DFT results

## (3 1 1) AlNb4Te4Se4 surface [F-43m], outermost layer TeSe (out of TeSe2), subsurface Al, from the bulk band edges
HSE06 results
E_vac − E_CBM: 4.58 eV

## bixbyite In2O3, complex of substitutional Hf on the In site and substitutional Ti on the In site
r²SCAN results
Eb (Hf_In¹⁺ + Ti_In¹⁺ -> (Hf_In-Ti_In)²⁺, isolated defects minus complex): -0.24 eV

## Si2.611Te0.389N4 [P63/m], disordered solid solution
r²SCAN results
remark: The cell didn't keep the structure that is given, since its atoms moved up to 1.3 Å from their sites, so its values are those of a distorted form
mixing energy: 132.3 meV/atom
mixing enthalpy interaction parameter: 2.735 eV per shared site
ρ_calc: 3.86 g/cc
(V − V_Vegard)/V_Vegard: -1.5 %

## quartz (SiO2) [P3221], complex of substitutional C on the Si site and interstitial K
PBE0 results
remark: the host may rearrange around C_Si–K_i(-1); the host may rearrange around K_i(-1)
Eb (C_Si⁰ + K_i¹⁻ -> (C_Si-K_i)¹⁻, isolated defects minus complex): 2.20 eV

## (3 1 -1) Bi4MnS7 surface [C2/m], outermost layer S, subsurface Bi
r²SCAN results
computed surface electronic gap: 0.89 eV

## (1 0 1) Sc4BBi2 surface [I4/mmm], outermost layer half a layer of Sc, subsurface Bi
r²SCAN results
electron work function: 3.22 eV

## (1 0 1) ScAsS3 surface [Pnma], outermost layer As, subsurface S and S
r2SCAN+rVV10 results
computed surface electronic gap: 0.64 eV

## Ca2Ge [Pnma], Li on Ca's site, site 4c at 0.15 0.25 0.58, in the growth that favours it most
r2SCAN with HSE06 band edges results
E_f(q = 0, EF = E_VBM): 0.45 eV
E_f(q = -1, EF = E_VBM): 0.46 eV